First-principles data

## ZrSi$_2$O$_6$ [C222]
DFT (PBE) results
mean electron mass: 0.65 electron masses

## YInAl$_2$N$_4$ [R3m]
DFT (PBEsol) results
mean electron mass: 0.48 electron masses

## o-hafnia [Pca2$_1$], ε = +2% along [100], all other strain components zero
DFT (PBEsol) results
mean electron mass: 1.61 electron masses

## Hf$_2$ZrTiO$_8$ [P2], uniaxially strained by +1.6% along [001]
DFT (LDA) results
mean electron mass: 0.92 electron masses

## InAl$_3$P$_2$As$_2$ [Pm], +2.4% biaxial (001) strain at constant perpendicular cell length
MS2 results
mean electron mass: 0.35 electron masses

## MgZn$_2$O$_3$ [P3m1]
WC results
mean electron mass: 0.20 electron masses

## CsKPb$_2$Br$_6$ [P4/mmm]
DFT (PBEsol) results
mean electron mass: 0.20 electron masses

## ordered Zr$_{0.75}$Hf$_{0.25}$O$_2$ [P4/mmm]
DFT (r2SCAN) results
mean electron mass: 0.91 electron masses

## Pb2OF5 [C2/m]
DFT (PBEsol) results
mean electron mass: 0.47 electron masses

## TlHClF [Ima2]
DFT (LDA) results
mean electron mass: 0.38 electron masses

## LaYAl2O6 [P4/mmm]
DFT (LDA) results
mean electron mass: 0.49 electron masses

## InSe, sheet, +1% uniaxial strain along a shortest lattice vector
DFT (PBE) results
mean electron mass: 0.38 electron masses